Simulation summary

1. alpha-Cu3V2O8 [P-1], Mn substituting for Cu (4-fold site), 1 in 6: r2SCAN net magnetic moment of the simulation cell (spin only) 8 μ_B, maximum local spin moment 3.387 μ_B
2. ZrPtCuAl [F-43m], (110) surface, 6.7 Å film: r2SCAN average nearest-neighbour interatomic distance 2.621 Å, vertical distance between the film's topmost and bottommost nuclei 4.959 Å, minimum atomic pair distance r_min 2.553 Å
3. AgCu2TiS4 [I-42m], Br substituting for S, 1 in 16: r2SCAN+SOC (remark: doubtful: it includes the strain energy of another functional's geometry) substitution energy E_sub -0.68 eV
4. La9Ga4(001) surface [I4/m], 7.6 Å slab: optB88-vdW (remark: doubtful: it includes the strain energy of another functional's geometry) specific surface energy 0.90 J m⁻²
5. YSc4Al3N8 [R3m]: mBEEF (remark: doubtful: it includes the strain energy of another functional's geometry) ΔEf -1.68 eV atom⁻¹
6. Y8RuCu2 [C2/m]: PBEsol lowest q = 0 optical phonon frequency ν_opt (minus sign if imaginary) 45.59 cm-1
7. V4W5 [I4/mmm], Ti substituting for V, 25% Ti: HSE06 DOS within ~0.4 eV of EF 0.690 states/eV per atom
8. Rh5Pt7 [C2/m], Pd(Pt) defect (next to 6 Pt and 6 Rh), sublattice concentration 1/21: OFR2 DOS within ~0.4 eV of EF 1.595 states/eV per atom